Calculated properties

When MoSi2-type Ti2Pd in I4/mmm (+1.5% biaxial strain in the (001) plane, other dimensions held) is calculated with revPBE, the electronic density of states near the Fermi level (within about 0.2 eV) is 0.698 states/eV per atom, the mean Fermi velocity ⟨vF⟩ is 3.838 10⁵ m/s, the strain-induced change in total energy is 6.605 meV atom⁻¹ and the average in-plane normal stress (+ tensile, − compressive) is 4.234 GPa.

We ran PBEsol on hcp Cd in P6_3/mmc, hexagonal and found that its cell parameter a is 2.937 Å, its unit-cell parameter c is 5.646 Å, its crystallographic density Dx is 8.851 g/cm^3, its ⟨dNN⟩ is 2.937 Å, its minimum first-shell distance around Cd is 2.937 Å and its distance from cadmium to the furthest atom in its first coordination sphere is 3.293 Å. As measured, it has a = 2.979, c = 5.617 Å (hexagonal close-packed) and a density of 8.6 g/cm³ (hexagonal).

When wurtzite InN in P63mc (-0.5% uniaxial strain along [0001]) is calculated with GFN1-xTB (tight binding), the strain-induced change in total energy is 0.135 meV atom⁻¹ and the uniaxial stress σ (positive in tension) is -0.509 GPa.

We ran HSEsol on trigonal ScGaAlN3 in P3m1, trigonal and found that its calculated minimum direct band gap is 3.256 eV.

When ZrMoN in P3m1 is calculated with MACE-MPA-0 (machine-learned potential), the formation energy from the elements is -0.70 eV per atom.

When orthorhombic ordered Ga0.5Al0.5P0.5Sb0.5 in Pmm2, orthorhombic is calculated with PBEsol, the transverse elastic wave velocity in the polycrystal is 2.958 km s⁻¹ and the elastic-constant Debye temperature TD is 338.2 K.

When 2H-Si (+2.25% shear, axes [1-100] and [11-20]) is calculated with WC, the strain-induced change in total energy is 2.070 meV atom⁻¹ and the shear component of the stress tensor is 1.438 GPa.

We ran PET-OMat-S (machine-learned potential) on YScIn2N4 in P4mm and found that its elastic tensor component C44 is 116.9 GPa, its polycrystalline Poisson's ratio ν (Hill average) is 0.245, its polycrystalline P-wave velocity is 6.711 km s⁻¹, its transverse elastic wave velocity in the polycrystal is 3.901 km s⁻¹ and its elastic-constant Debye temperature TD is 545.8 K.

We ran PET-OMAD-S (machine-learned potential) on rock-salt CsCl in Fm-3m and found that its bulk elastic modulus is 15 GPa. Experiment gives CsCl (Pm-3m) a bulk modulus of 17.4 GPa (shock wave).

We ran r2SCAN on hexagonal WNbAlC in P-6m2, hexagonal and found that its electronic density of states near the Fermi level (within about 0.2 eV) is 0.366 states/eV per atom, its polycrystalline shear modulus in the Voigt-Reuss-Hill approximation is 130.6 GPa, its Hill-averaged Young's modulus is 323.6 GPa, its elastic tensor component C11 is 360.3 GPa, its elastic tensor component C12 is 89.93 GPa and its elastic tensor component C13 is 155.7 GPa.

When hexagonal LiISe3 in P6_3, hexagonal is calculated with PBEsol, the bulk elastic modulus is 6 GPa.

When Li3Sb in Fm-3m is calculated with PBEsol, the elastic tensor component C44 is 50.32 GPa, the polycrystalline Poisson's ratio ν (Hill average) is 0.179, the polycrystalline P-wave velocity is 4.519 km s⁻¹, the transverse elastic wave velocity in the polycrystal is 2.827 km s⁻¹ and the elastic-constant Debye temperature TD is 359.9 K.